| Crystal | Space group | Theory | Volume [Å³ per atom] |
|---|---|---|---|
| PbHg₄Li₅ | P4/mmm | r²SCAN | 18.8 |
| Rh₃MgLa₂Sb₄ | P4̄m2 | r²SCAN | 22.7 |
| orthorhombic PbCaO₃ | - | r²SCAN | 13.7 |
| CoNbGe | Pnma | r²SCAN | 14.0 |
| Fe2RhPd | P4/mmm | r²SCAN | 13.6 |
| InScAc₂S₆ | P2₁/c | r²SCAN | 24.4 |
| Zr2Co5B4 | Fmmm | r²SCAN | 10.4 |
| MnPt4Zn3 | I4/mmm | r²SCAN | 14.3 |
| HgPbI₂ | R3m | r2SCAN+rVV10 | 41.7 |
| LaRbGe₂Cl₈ | P1̄ | r2SCAN+rVV10 | 31.0 |
| BaAs | P6̄m2 | r2SCAN+rVV10 | 35.8 |
| Al₈Ag₄CaSi | P4mm | r²SCAN | 18.8 |